formula & case & functional & remark & result \\
\hline
clean Ru(0001) & bis(ethylcyclopentadienyl)ruthenium adsorbed on a full inhibitor layer of iodoethane (bound by EtI → C2H4* + I* + ½ H2; 2.5 per nm²), less one molecule per cell,, 1.57 nm² cell, gas at 10 Pa & transition-state theory on optB88-vdW//r²SCAN+rVV10 & not checked against measurements; with estimated vibrations & log10 of the equilibrium fractional coverage by the intact molecule, ignoring reactions (250 °C) -1.3 \\
splitting of Al(CH$_3$)Br* into co-products AlBr* and CH$_3$* on the (110) face of tungsten & - & optB88-vdW//rev-vdW-DF2 & the same calculation in rev-vdW-DF2 missed its lab check; a bond is so stretched that an adsorbate may be little more than its pieces; the barrier may be far too high, as the path may not begin at the reactant's lowest pose; no saddle, as the path falls straight to the products & energy of the proposed path's top above the adsorbed reactant 0.44 eV \\